Simulation summary

## wurtzite aluminum nitride (P63mc, hexagonal), C interstitial (C_i)
HSE results
remark: a lower state may be missing; the host's gap may be too narrow; this method missed its lab check
(4+/2+) charge transition level above the VBM: 0.71 eV
(4+/2+) charge transition level below the CBM: 4.88 eV
(2+/+) charge transition level above the VBM: 2.09 eV
(2+/+) charge transition level below the CBM: 3.51 eV
(+/0) charge transition level above the VBM: 2.85 eV
(+/0) charge transition level below the CBM: 2.75 eV

## m-hafnium oxide, Cr on the Hf site (CrHf), net spin moment: 1 μB for charge +1, 2 μB for charge 0
HISS results
remark: such values missed their lab check
reorganisation energy λ for q = +1, starting at the q = 0 equilibrium geometry: 1.09 eV
Huang–Rhys factor for lattice relaxation after the charge-state change 0 → +1, evaluated in charge state +1: 30
effective phonon energy at charge +1, +1/0 configuration coordinate: 30 meV
reorganisation energy λ for q = 0, starting at the q = +1 equilibrium geometry: 1.44 eV
Huang–Rhys factor for lattice relaxation after the charge-state change +1 → 0, evaluated in charge state 0: 43
effective phonon energy at charge 0, +1/0 configuration coordinate: 29 meV

## SiH2 on clean W(110), coverage 0.88 per nm², reacted: split into Si (on W) and 2 × H (on W), 2 Si-H bonds opened
RPBE results
remark: the same calculation in r2SCAN+rVV10 missed its lab check; other products may be lower
E_ads for reactive adsorption from the gas phase (negative if exothermic): -4.59 eV

## TiN(111), with a full layer of NH in the places of the next N, band of the bend of NH bonded to three Ti (the 2nd highest in wavenumber of 3 such; 10 modes per cell), 0.9 nm² cell
r2SCAN+rVV10 results
remark: such values missed their lab check in r2SCAN+rVV10; an idealized termination; less sure, as it couples to atoms that were held
harmonic vibrational frequency of the band's lowest mode: 620 cm-1
harmonic frequency ω of the band's highest-frequency mode: 647 cm-1

## MeOH adsorbed on bare θ-TaN(0001), ending in Ta, coverage 1.12 per nm², reacted: split into CH3O (on Ta) and H (on Ta), 1 O-H bond opened
r2SCAN+rVV10 results
remark: this method missed its lab check; the surface is metastable, as it has a lower form; other products may be lower
E_ads for reactive adsorption from the gas phase (negative if exothermic): -3.88 eV

## MgO (Fm-3m), cleavage on the (210) plane, cut between atomic planes 0.94 Å apart, with Mg and O outermost on both sides
r²SCAN results
decohesion stress at 0.15 Å opening without atomic relaxation: 17.8 GPa
decohesion stress at 0.3 Å opening without atomic relaxation: 26.2 GPa
decohesion stress at 0.45 Å opening without atomic relaxation: 29.3 GPa
decohesion stress at 0.51 Å opening without atomic relaxation: 29.5 GPa
decohesion stress at 0.6 Å opening without atomic relaxation: 29.1 GPa
decohesion stress at 0.8 Å opening without atomic relaxation: 26.5 GPa

## amorphous In-Ga-Zn oxide (In:Ga:Zn = 1:3:2), O atom (bonded to 2 Ga and 1 Zn; to 1 Ga and 2 Zn without the defect; 2.02 Å from the defect) at an O vacancy (charge 0; the missing O was bonded to 3 Ga; nearest metals Ga at 1.4 Å, Ga at 1.7 Å, Ga at 1.9 Å, Zn at 3.5 Å and Zn at 3.5 Å)
HSE06 on r2SCAN geometries results
remark: such values missed their lab check; a learned potential made the glass
C_Q(¹⁷O): 6.20 MHz

## a Ga dangling bond (backed by three N) near the interface of SiO2 on the polar faces of Al0.25Ga0.75N, 0.6 Å into the Al0.25Ga0.75N from interface 1, the metal face, (0001), of Al0.25Ga0.75N against SiO2, total charge 0, reaction: Ga• + HCl → Ga-Cl + H
RPBE results
remark: one path at one site in one model; the released atom ends up bonded, not free; an end point may not be fully relaxed; may include a change elsewhere in the stack; not checked against measurements
FS energy referenced to the separated reactants, neutral dangling bond and gas-phase HCl: 0.94 eV
energy of the separated products relative to the separated reactants: 1.55 eV

## dimerized Ge(100)-(2×1) slab with one Ge–OH and one Ge–H bond per dimer (all Ge–OH on the same side of the row), band of the Ge-O stretch of OH bonded to Ge (one mode per cell) at the reacting site after the step O-H* + Hf(NMe2)4 → O-Hf(NMe2)3* + HNMe2, 1.3 nm² surface cell
rev-vdW-DF2 results
remark: the product may have lower forms
ω_harm: 645 cm-1

## gaseous IrCl(CO)3⁻, doublet, anion of: tricarbonylchloroiridium
ωB97X-D3(BJ) results
θ_max(C–Ir–Cl): 168 degrees

## Al (Fm-3m), free-standing 0.69 nm thick (111) film, 3 atomic layers, with 7.3 H atoms/nm² adsorbed in an ordered layer on the top face
r²SCAN results
remark: not checked against measurements; the adsorbed layer is unstable against desorbing as molecules
[E(slab + n H) − E(slab) − (n/2) E(H2)]/n without ZPE: 0.30 eV

## the gas-phase dissociative electron attachment e⁻ + GeH3(NHtBu) → GeH3⁻ + NHtBu
PBE0-D3(BJ)//ωB97X-D3(BJ) results
remark: not checked against measurements
0 K thermochemical limit for the reaction: 1.60 eV

## bare W(110) surface relative to amorphous SiO2 with 4.1 OH nm⁻², initial uptake of MoOCl4 after the inhibitor butanal (100 Pa; a full layer wherever it stays), 10 Pa precursor partial pressure
transition-state theory on rev-vdW-DF2//r2SCAN+rVV10 (no better than guessing on published processes) results
remark: this method missed its lab check on sticking probabilities; first steps on ideal surfaces, not a film's selectivity; one patch of a glass that a learned potential made; the limits are for a further step that takes 1 s or no time; the slab has a lower form; this approach missed its lab check on selectivity; uptake on W(110) is rough
lower bound on log10 of the ratio of uptake rates, W(110) to SiO2, at 250 °C: -3.7
lower bound on log10 of the ratio of uptake rates, W(110) to SiO2, at 400 °C: -5.8
lower bound on log10 of the ratio of uptake rates, W(110) to SiO2, at 550 °C: -7.1
upper limit of log10 of the uptake rate on W(110) over that on SiO2 at 250 °C: 2.3
upper limit of log10 of the uptake rate on W(110) over that on SiO2 at 400 °C: 2.5
upper limit of log10 of the uptake rate on W(110) over that on SiO2 at 550 °C: 2.3

## rhombohedral indium gallium zinc oxide (R3m, rhombohedral), Au on the In site (AuIn), atoms exchanged with reservoirs of the pure elements
rev-vdW-DF2 with HSE06 band edges results
remark: not checked against measurements
formation energy with the Fermi level at midgap: 4.61 eV
lowest-formation-energy charge state at midgap: 1 e

## loss of one H atom from adsorbed CH3CH2CH to the Ru(10-11) surface, leaving CH3CH2C* and H*
optB88-vdW//rev-vdW-DF2 results
remark: the same calculation in rev-vdW-DF2 missed its lab check
E_TS − E_IS, with the adsorbed reactant as initial state: 0.22 eV

## cubic indium phosphide (F-43m, cubic), As_P at the (110) APB, laterally displaced from the ideal structure, net charge 0 e (e > 0)
PBEsol on r2SCAN geometries results
remark: not checked against measurements; the reference site may not be converged
segregation energy at the site closest to the fault plane (negative = bound): 0.033 eV
segregation energy at the lowest-energy site near the fault (negative = bound): 0.016 eV